Simulation summary

At the DFT-HSE06 level, W₃SeS (Cmcm, orthorhombic) (remark: doubtful: it includes the strain energy of another functional's geometry) shows an energy of mixing from W3S2 and W3Se2 in the I4/mmm structure of 13.72 meV/atom.